Simulation summary

crystal  case  functional  remark  ΔE‡ relative to the separated reactants [eV]  transition-state energy relative to the adsorbed state [eV]  ΔE‡ shift of the TS level by the inhibitor (inhibited − uninhibited, best site on each) [eV]
bare TiN(100) slab  reaction Si2Cl6 → SiCl3* + SiCl3* at a full inhibitor layer of butanethiol (bound by BuSH → C4H9S* + ½ H2; 5.6 per nm²), in-plane cell area 1.78 nm²  rev-vdW-DF2//r²SCAN+rVV10  not checked against measurements; from a constrained structure, not a true saddle; the inhibitors move aside, over an unknown barrier; the reference layer relaxed to a lower form  5.92  6.26  8.21